DFT results

## ZnBi2Te4, two-dimensional crystal, at the lattice parameters of MnBi2Te4
PBEsol results
E_vac − E_VBM: 5.11 eV

## Bi2S3, two-dimensional crystal, in-plane εxx = εyy = +2%
LDA results
E_vac − E_VBM: 6.57 eV